Computed values

Formula	Space group	System	Theory	Remark	Result
Sr3Al3Si2SbO14	P321	-0.75% biaxial strain in the (0001) plane	DFT-PBEsol	-	strain-induced change in total energy 0.930 meV/atom; direction-averaged in-plane stress σ_ip (positive for tension) -1.331 GPa
As1 In3 Se4 Zn1	P1, triclinic	P1 atomic arrangement with 39% mixed pairs	PBEsol+D3	doubtful: it includes the strain energy of another functional's geometry	energy per atom referenced to the P1-ordered phase with 50% unlike pairs 11.97 meV/atom
Co1 Mo1 Nb1	P1, triclinic	-	DFT-r2SCAN	doubtful: it includes the strain energy of another functional's geometry	E_f 0.19 eV atom⁻¹
Ge3 Se2 Te1	P2/m, monoclinic	-	DFT-PBEsol	-	E_f -0.17 eV atom⁻¹
CdPb3Se2Te2	R3m	-	DFT-r2SCAN	-	V/N 30.3 Å3/atom
O6 Pd1 Ta2	P4_2/mnm, tetragonal	-	PET-OMat-S (machine-learned potential)	-	arithmetic mean of the Voigt and Reuss shear moduli 70.37 GPa; polycrystalline Young's modulus (Hill) 187.7 GPa; elastic tensor component C11 243.6 GPa; elastic tensor component C12 162.6 GPa; elastic tensor component C13 143.3 GPa; elastic tensor component C33 316.1 GPa
Cr1 Fe1 Ru2 Ta2	C2/m, monoclinic	+4.5% axial strain along [100] at fixed cross-section	MACE-MPA-0 (machine-learned potential)	-	strain-induced change in total energy 27.35 meV/atom; uniaxial stress σ (positive in tension) 12.31 GPa
O8 Sc1 Ta2 V1	P2, monoclinic	(001)-plane biaxial strain: +1.5%	SCAN+rVV10	-	calculated band gap 0.94 eV
C3H9Br2IS	C2/c, monoclinic	at 2 GPa	DFT-r2SCAN	-	lowest zone-center optical phonon frequency (negative if imaginary) 20.76 cm^-1
Ag1 Cu2 Ni1	P2/m, monoclinic	(100)-plane biaxial strain: +1%	DFT-HSE06	-	electronic density of states near the Fermi level (within about 0.2 eV) 0.279 states/eV per atom; mean Fermi speed 9.192 10⁵ m/s
Au1 C2 Hf4 Zn1	P-6m2, hexagonal	-	RPA@r2SCAN	-	E_f -0.64 eV atom⁻¹
Hf1 In1 Sc2	P4/mmm, tetragonal	-	DFT-r2SCAN	-	theoretical density 6.984 g/cc; average distance from each atom to its closest neighbor 3.121 Å; lattice parameter a 3.292 Å; c-axis length 8.408 Å; avg. NN distance at the Hf site (12 neighbors) 3.209 Å
Ac2SiI2	P-3m1	-	rev-vdW-DF2	-	E_f -1.34 eV atom⁻¹
Al2 La1 O6 Sc1	P-3m1, trigonal	-	QSGW	-	threshold energy for strong absorption (10 per micrometer) 7.118 eV; optical reflectance for 589 nm light 8.452 %; refractive index n (λ = 589 nm) 1.820; extinction coefficient κ (λ = 589 nm) 0.000; refractive index n (λ = 193 nm) 2.104; extinction coefficient κ (λ = 193 nm) 0.000
CsCr5Se8	C2/m	at 1.5 GPa	DFT-r2SCAN	-	first-shell Cr bond distance (max.) 2.648 Å; ΔV/V_0 -2.719 %
F4 Xe1	I4/m, tetragonal	at 2 GPa	PET-OMAD-S+D3(BJ) (machine-learned potential)	-	lowest zone-center optical phonon frequency (negative if imaginary) 157.5 cm^-1